Relaxed structures from a DFT study of Gd on Zn's site in MgZn3Se4 (P-43m)

They can include metastable forms and reference structures, such as a clean host or a free molecule. Learned potentials proposed many of the starting structures, and made any amorphous part.

A periodic cell (GdMg6Se24Zn17, charge -1), relaxed in DD-RSH-CAM with forces of up to 0.11 eV/Å left:
48
Lattice="-5.7376 -5.7376 5.7376 -5.7376 5.7376 5.7376 -5.7376 0 -11.4751" pbc="T T T"
Se -7.337 1.187 -7.085
Zn -8.614 -2.784 -5.737
Mg -5.753 -0.103 -5.649
Se -9.942 -4.361 -4.341
Se -4.305 1.445 -4.259
Se -9.928 1.572 -4.344
Se -7.246 -1.467 -4.166
Zn -11.425 2.865 -2.961
Zn -2.901 -0.042 -2.851
Zn -8.622 0.156 -2.902
Gd -11.632 -2.67 -2.761
Zn -5.754 2.855 -2.843
Zn -13.89 -0.42 -2.41
Se -7.186 -4.284 -1.387
Se -4.318 -1.474 -1.433
Se -7.185 1.48 -1.408
Se -12.911 1.646 -1.443
Se -10.05 4.278 -1.447
Se -9.789 -1.302 -1.26
Zn -13.747 -2.222 -0.612
Mg -11.644 -0.044 -0.053
Mg -5.771 -0.023 0.027
Mg -0.072 -0.001 -0.004
Zn -8.676 2.846 0.001
Zn -8.524 -2.896 0.122
Se -1.505 -1.478 1.431
Se -10.096 1.429 1.434
Se -7.267 4.293 1.407
Se -4.303 1.449 1.469
Se -7.172 -1.457 1.555
Se -12.954 -1.45 1.599
Zn -2.969 -0.137 2.842
Zn -5.839 2.87 2.807
Zn -5.701 -2.959 2.856
Zn -8.672 0.008 2.865
Zn -11.487 2.834 2.898
Zn -14.341 -0.004 2.964
Se -7.289 1.503 4.229
Se -7.258 -4.285 4.264
Se -4.389 -1.47 4.319
Se -10.099 -1.426 4.272
Se -4.508 4.267 4.253
Zn -8.726 -2.902 5.644
Mg -5.681 0.217 5.679
Mg -11.429 0.052 5.845
Zn -8.703 2.805 5.798
Se -7.333 -1.283 6.858
Se -9.925 1.373 7.332

A periodic cell (GdMg6Se24Zn17, charge -3), relaxed in DD-RSH-CAM with forces of up to 0.16 eV/Å left:
48
Lattice="-5.7376 -5.7376 5.7376 -5.7376 5.7376 5.7376 -5.7376 0 -11.4751" pbc="T T T"
Se -7.434 1.137 -7.054
Zn -8.575 -2.731 -5.813
Mg -5.612 0 -5.768
Se -9.953 -4.305 -4.523
Se -9.927 1.561 -4.412
Se -7.172 -1.426 -4.253
Se -4.333 1.421 -4.103
Zn -8.553 0.19 -2.974
Zn -11.416 2.798 -2.975
Zn -2.85 -0.05 -2.833
Gd -11.438 -2.838 -2.546
Zn -9.279 -5.112 -2.255
Zn -13.657 -0.627 -2.292
Se -12.905 1.598 -1.466
Se -10.023 4.135 -1.452
Se -4.265 -1.47 -1.417
Se -7.107 1.487 -1.442
Se -9.77 -1.081 -1.248
Zn -9.129 -3.358 -0.456
Zn -13.703 -2.308 -0.422
Mg -5.825 -0.102 0.032
Zn -8.617 2.775 -0.003
Mg -11.675 -0.032 0.062
Se -7.297 -1.573 1.399
Se -4.31 1.427 1.398
Se -7.228 4.279 1.4
Se -10.04 1.439 1.48
Se -13.074 -1.322 1.711
Zn -5.756 -2.905 2.715
Zn -8.575 -0.063 2.811
Zn -2.974 -0.128 2.775
Zn -5.792 2.845 2.804
Zn -11.527 -2.746 2.855
Zn -11.454 2.879 2.876
Se -7.198 -4.288 4.233
Se -4.396 -1.476 4.226
Se -7.247 1.469 4.224
Se -4.426 4.226 4.215
Se -10.028 -1.426 4.287
Se -12.74 1.446 4.328
Zn -8.654 -2.911 5.636
Mg -5.683 0.128 5.684
Mg -5.762 5.704 5.657
Zn -8.684 2.775 5.785
Mg -11.36 0.057 5.851
Se -7.194 -1.433 6.937
Se -7.2 4.257 7.141
Se -9.884 1.381 7.35

A periodic cell (GdMg6Se24Zn17, charge -2, net moment 1 μB), relaxed in DD-RSH-CAM:
48
Lattice="-5.7376 -5.7376 5.7376 -5.7376 5.7376 5.7376 -5.7376 0 -11.4751" pbc="T T T"
Se -7.436 1.126 -7.11
Zn -8.666 -2.756 -5.705
Mg -5.8 -0.073 -5.688
Se -9.981 -4.333 -4.327
Se -9.95 1.565 -4.347
Se -7.241 -1.454 -4.169
Zn -11.434 2.861 -2.954
Zn -2.904 -0.052 -2.916
Zn -8.622 0.166 -2.903
Gd -11.644 -2.656 -2.668
Zn -13.663 -0.462 -2.321
Se -4.319 -1.476 -1.482
Se -7.175 -4.279 -1.381
Se -7.168 1.506 -1.43
Se -12.924 1.717 -1.4
Se -10.058 4.289 -1.437
Se -9.725 -1.281 -1.261
Zn -13.69 -2.291 -0.521
Mg -11.675 -0.117 -0.142
Mg -5.778 -0.033 -0.011
Zn -8.68 2.839 -0.006
Zn -8.506 -2.867 0.114
Se -10.051 -4.283 1.436
Se -10.116 1.403 1.395
Se -4.302 1.426 1.42
Se -7.239 4.267 1.388
Se -7.151 -1.447 1.558
Se -12.96 -1.389 1.657
Zn -5.697 -2.982 2.836
Zn -2.985 -0.191 2.795
Zn -8.663 0.029 2.84
Zn -5.765 2.878 2.811
Zn -11.479 -2.855 2.869
Zn -11.492 2.814 2.863
Zn -14.383 0.048 2.977
Se -7.243 -4.34 4.217
Se -10.064 -1.434 4.245
Se -7.254 1.503 4.202
Se -4.416 4.282 4.223
Se -4.426 -1.478 4.304
Zn -8.681 -2.932 5.605
Mg -5.728 0.165 5.721
Zn -8.696 2.8 5.746
Mg -5.759 5.716 5.703
Mg -11.407 0.033 5.817
Se -7.378 -1.332 6.856
Se -7.225 4.238 7.117
Se -9.924 1.389 7.283
